When the O atom (of those within 4 Å) whose 1s level changes most at an O vacancy holding one H (charge +1) in In-Ga-O in the amorphous phase (In:Ga at. ratio 1:1) is calculated with LAK ΔSCF on r2SCAN geometries (remark: not checked against measurements; a learned potential made the glass; some sites aren't minima in HSE06; some sites include a lasting rearrangement of the glass), the O 1s ΔBE spread (1σ over 24 sites) is 0.46 eV.